## tetragonal AlHf2NbO8 [I-4m2, no. 119], (001) biaxial strain, ε = -2.4%
HSE results
calculated smallest direct gap: 4.031 eV
median energy of the optical transitions: 10.42 eV
energy relative to the unstrained cell: 18.02 meV/atom
mean in-plane stress, positive in tension: -10.00 GPa

## tetragonal MgCdSc3Ag [I4/mmm, no. 139], (110) biaxial strain, ε = -1%
HSE results
calculated band gap: 0.00 eV

## TiVNi8 [Pmmm]
SevenNet-l3i5 (machine-learned potential) results
remark: without LO-TO splitting
top optical phonon: 284 cm-1

## tetragonal Sr2ScNbO6 [I4/m, no. 87]
GGA-PBEsol results
calculated smallest direct gap: 3.090 eV